compound; case; functional; remark; result
gaseous MnCp(CO)2(NH3); name: amminedicarbonyl(cyclopentadienyl)manganese; PBE0-D3(BJ)//ωB97X-D3(BJ); "not checked against measurements; the double hybrid and the other functionals disagree"; "adiabatic IE 6.19 eV; adiabatic EA (anion relaxes to weakly associated fragments) 0.67 eV"
gaseous SbH2(NEt2); name: (diethylamido)dihydridoantimony; ωB97M-V//ωB97X-D3(BJ); "not checked against measurements; the ion is at best metastable"; "adiabatic IE 7.38 eV; adiabatic electron affinity -0.24 eV; vertical detachment energy of the anion 1.12 eV"
gaseous Ti(NCO)(NMe2)2; name: bis(dimethylamido)(isocyanato)titanium; ωB97M-V//ωB97X-D3(BJ); not checked against measurements; adiabatic IE 6.56 eV
gaseous MnCp(C2H4)(CO)2; name: dicarbonyl(cyclopentadienyl)(ethylene)manganese; ωB97M-V//ωB97X-D3(BJ); "not checked against measurements; the double hybrid and the other functionals disagree"; "adiabatic IE 6.71 eV; adiabatic EA (anion relaxes to weakly associated fragments) 0.23 eV"
gaseous Co(CO)2(NO)(SMe2); name: dicarbonyl(dimethyl sulfide)(nitrosyl)cobalt; ωB97M-V//ωB97X-D3(BJ); "not checked against measurements; spin-contaminated"; "adiabatic IE 6.72 eV; electron affinity at the fixed neutral geometry 0.06 eV; adiabatic EA (anion relaxes to weakly associated fragments) 0.79 eV; VDE of the anionic complex of weakly interacting fragments 2.20 eV"
gaseous Se(NH2)(NHtBu); name: amido(tert-butylamido)selenium; r2SCAN-D4//ωB97X-D3(BJ); "not checked against measurements; the ion is at best metastable"; "adiabatic IE 7.18 eV; adiabatic electron affinity 0.11 eV; vertical detachment energy of the anion 1.37 eV"